We ran linear response in r2SCAN on AgTh<sub>2</sub> (I4/mcm, No. 140) and found that its electron-phonon coupling constant λ (r2SCAN) is 0.86.
When Na<sub>3</sub>BN<sub>2</sub> (Immm, No. 71) is calculated with r2SCAN, the mass density is 2.21 g cm⁻³, the E<sub>compound</sub> − E<sub>competing</sub> phases is 100 meV per atom and the cohesive energy is 3.71 eV atom⁻¹. Measurements on Na3BN2 (monoclinic, P21/c) find a density of 2.15 g/cm³ (X-ray density from lattice parameters).
When Ge<sub>2</sub>ON<sub>2</sub> (Cmc2<sub>1</sub>, No. 36) is calculated with r2SCAN, the calculated E<sub>P</sub> at the smallest direct gap is 1.20 eV.
When LiGe (I41/a) is calculated with r2SCAN, the formation enthalpy is -0.30 eV atom⁻¹.